PET-MAD-S 1.6 (machine-learned potential) run on ordered Sr₀.₅Ca₁.₅ZnP₂ (Amm2) finished: ΔH_f = -1.02 eV per atom
PBE+D3(BJ) run on Hf₃V₂S₁₀ (P-3m1) finished: ΔH_f = -1.34 eV per atom
PBE run on PbGeSiN₄ (Pm) (remark: doubtful: it includes the strain energy of another functional's geometry) finished: ΔH_f = 0.24 eV per atom
SevenNet-l3i5 (machine-learned potential) run on TiTa₂Nb₂N₅ (C2/m) finished: ΔH_f = -1.12 eV per atom
PBEsol run on Ta4Ge3C (P-43m) finished: ΔH_f = 0.76 eV per atom
MACE-MPA-0+D3(BJ) (machine-learned potential) run on ordered Ca₀.₅Sr₀.₅O₂ (C2/m) finished: ΔH_f = -2.19 eV per atom
PBE run on Ba₂SiVS₆ (P-3m1) finished: ΔH_f = -1.41 eV per atom
PBE+U run on CdGeCrO₄ (Pnma) finished: ΔH_f = -1.88 eV per atom